We ran r2SCAN on an O atom (bonded to 1 In and 2 Ga; 3.39 Å from the defect) at an O vacancy holding one H (charge -1; as H on metal; the missing O was bonded to 1 In, 2 Ga and 1 Zn; nearest metals Ga at 1.7 Å, Zn at 2.1 Å, In at 2.3 Å, Ga at 2.6 Å and Ga at 3.4 Å) in amorphous oxide with a metal composition of In:Ga:Zn = 1:4:1 (remark: not checked against measurements; a learned potential made the glass; metals trap two of the electrons, and in HSE06 such forms are almost never as stable as charge +1; includes a lasting rearrangement of the glass; without the cell's charged background, about 0.2 eV higher per unit of positive charge; with the core hole its sign may differ) and found that its initial-state O 1s core-level shift (CLS) from the mean O binding energy in the defect-free film is -0.26 eV and its initial-state O 1s core-level shift (CLS) from the same atom's binding energy in the pristine structure is -0.29 eV.
We ran LAK on r2SCAN geometries on an O atom (bonded to 4 In at 2.08 to 2.37 Å) in amorphous In-Ga oxide (In:Ga = 2:1) (defect-free, quenched sample 4) (remark: such values missed their lab check; a learned potential made the glass) and found that its C_Q (e²qQ/h) of ¹⁷O is 2.07 MHz.
We ran r2SCAN on HSE06 geometries on a Rh-for-Zn substitution in ZnO (charge 0, spin 3/2, about C3v symmetry, nucleus: O with 4 Zn at 1.96 to 1.98 Å, 5.01 Å from the atom with the most spin, mean of 6 alike) (remark: in a test radical the isotropic part was over 25% off the all-electron value) and found that its ¹⁷O A_iso is -1.36 MHz and its anisotropic ¹⁷O hyperfine coupling constant b (A∥ = a + 2b) is -0.25 MHz.
We ran HSE06 on a normal Si-O bond in the near-interface region of SiO2 on GaN(1-100) (1.3 Å into the amorphous SiO2 from interface 1, total charge 0, reaction: Si-O + H2O → Si-OH + H-O) (remark: one path at one site in one model; the bonds that change differ from those named; may include a change elsewhere in the stack; not checked against measurements) and found that its ΔE‡ (forward) is 2.14 eV, its energy of the transition state relative to the final state is 2.47 eV and its energy difference between final and initial states, E_f − E_i is -0.33 eV.
When one impact of a neutral 25 eV Ar atom on bare anatase TiO2(101) (perpendicular incidence, aimed 0.1 Å off the highest Ti atom, path 1.58 Å from O (at the top) and 0.10 Å from Ti (0.9 Å below the top), substrate at 0 K, at maximum force on the projectile) is calculated with RPBE on r2SCAN geometries (remark: not checked against measurements; one trajectory, not a mean), the E_pot − E_pot(slab at rest, projectile at ∞) is 16.26 eV.
When an O vacancy near the interface of a ZrO2 and SiO2 bilayer on Si(001), ZrO2 outermost (1.8 Å into the amorphous ZrO2 from interface 3, the second SiO2/ZrO2 interface, bonded to 3 zirconium atoms) is calculated with r2SCAN (remark: one site in one model; shallow levels aren't counted; a lower structure may be missing), the energetically favored charge state with E_F at the VBM of silicon is 2 e and the charge state of lowest formation energy at the Si conduction band minimum is 1 e.
We ran r2SCAN on HSE06 geometries on F on O's site next to Sr on Hf's site in monoclinic HfO2 (P21/c) (charge 0, spin 1/2, on the O site with 3 Hf at a mean 2.08 Å, about C1 symmetry, nucleus: F with 2 Hf at 2.07 to 2.20 Å and 1 Sr at 2.30 Å, part of the defect, 3.09 Å from the atom with the most spin) (remark: this charge is never the stable one) and found that its Voronoi spin population of the atom is 0.000 electrons.
When interstitial N hopping along the (131) twin boundary in C54-type TiSi2 (conventional cell with a the shortest and c the longest edge) is calculated with RPBE (remark: not checked against measurements), the defect segregation energy with respect to bulk TiSi2 (negative = bound) is -0.97 eV.
We ran BEEF-vdW on rev-vdW-DF2 geometries on an ordered monolayer of the phosphonic acid C8H19O3P (R-PO(OH)2 → RPO3* + H2, R = octyl) on bare Ir(111) surface (4.49 molecules/nm², 2 per cell) (remark: not checked against measurements; a thicker slab probably binds a little more strongly) and found that its reaction energy per molecule relative to the uncoated surface and gas-phase molecules (negative = favorable) is -0.82 eV.
We ran r2SCAN on Ru (P6_3/mmc) ((11-20) equi-biaxial tensile straining with free Poisson relaxation perpendicular to the plane) (remark: not checked against measurements; approximate; only a few wavevectors were tested) and found that its soft-phonon-limited theoretical strength (true stress) is 34.6 GPa and its biaxial engineering strain at first instability is 6.6 %.
When a Zn-for-Nb substitution in B-Nb2O5 (C2/c) is calculated with DD-RSH-CAM, the minimum Zn–O interatomic distance in charge state +3 is 1.87 Å, the Zn dopant offset from the lattice site at q = +3 is 1.29 Å, the minimum Zn–O interatomic distance in charge state +2 is 1.89 Å, the Zn dopant offset from the lattice site at q = +2 is 0.84 Å, the minimum Zn–O interatomic distance in charge state +1 is 2.00 Å and the Zn dopant offset from the lattice site at q = +1 is 0.40 Å.
We ran r2SCAN+rVV10 on rescaled r2SCAN geometries on the bound Ar–vacancy pair, with the vacancy on the Ir site, in IrAl (Pm-3m) (Ar neighbors: 8 Al + 6 Ir, incl. vacancy formation energy, μ(Ar) from Ar(g), μ(Ir) from elemental Ir) (remark: not checked against measurements; the real crystal is probably full of vacancies, unlike this ideal one) and found that its heat of solution without zero-point correction is 8.64 eV and its zero-point-corrected dissolution energy (zero-point term from r²SCAN) is 8.68 eV.